[r2SCAN] WFe4Al3 in Im-3m: energy of formation = -0.11 eV per atom
[r²SCAN+U] MnFeO3 in Pna2_1: energy of formation = -1.78 eV per atom